Q: What does HSE06 give for a (110)-oriented surface of HfH2Se2 [No. 12] (d_slab = 13.2 Å)?
A: The film thickness (nucleus to nucleus) is 12.44 Å and the minimum distance between any two atoms is 0.745 Å.

Q: What does PBEsol give for the (111) surface of NpH2 [Fm-3m] (14.8 Å film) (remark: not the ground state)?
A: The film thickness (nucleus to nucleus) is 13.62 Å and the minimum distance between any two atoms is 2.179 Å.

Q: What does HSE06 give for a (010)-oriented surface of SrHN [No. 63] (d_slab = 12.6 Å)?
A: The film thickness (nucleus to nucleus) is 10.94 Å and the minimum distance between any two atoms is 1.033 Å.

Task: estimate the HSE06 result for a (100)-oriented surface of AcHO2 [No. 4] (d_slab = 4.2 Å).
Answer: film thickness (nucleus to nucleus) 4.088 Å and minimum distance between any two atoms 0.959 Å

Q: What does HSE06 give for a (100)-oriented surface of CsRbH2Cl4 [No. 97] (d_slab = 14.3 Å)?
A: The film thickness (nucleus to nucleus) is 13.37 Å and the minimum distance between any two atoms is 1.373 Å.

Task: estimate the HSE06 result for the (11-20) surface of Y2SSeH2 [P-3m1] (5.6 Å film).
Answer: film thickness (nucleus to nucleus) 4.306 Å and minimum distance between any two atoms 2.022 Å

Task: estimate the r²SCAN result for a (010)-oriented surface of Ba3IrO6 [No. 12] (d_slab = 9.0 Å) (remark: not the ground state; doubtful: the cells may differ in a second way, such as a distortion that only some of them made, so their differences needn't come from the stated change).
Answer: film thickness (nucleus to nucleus) 8.460 Å

Q: What does HSE06 give for a (110)-oriented surface of Cs3H2F [No. 139] (d_slab = 6.1 Å)?
A: The film thickness (nucleus to nucleus) is 3.196 Å and the minimum distance between any two atoms is 2.842 Å.

Task: estimate the HSE06 result for a (100)-oriented surface of H2InPO5 [No. 2] (d_slab = 10.4 Å).
Answer: film thickness (nucleus to nucleus) 9.383 Å and minimum distance between any two atoms 0.980 Å

Q: What does PBEsol give for a (100)-oriented surface of UFe2Si2 [No. 139] (d_slab = 3.9 Å)?
A: The film thickness (nucleus to nucleus) is 3.116 Å.

Q: What does HSE06 give for a (010)-oriented surface of Rb2H2Te [No. 15] (d_slab = 8.9 Å)?
A: The film thickness (nucleus to nucleus) is 7.191 Å and the minimum distance between any two atoms is 0.750 Å.

Task: estimate the PBEsol result for the (100) surface of Y4CoAg [C2/c] (8.1 Å film) (remark: doubtful: the cells may differ in a second way, such as a distortion that only some of them made, so their differences needn't come from the stated change).
Answer: film thickness (nucleus to nucleus) 6.406 Å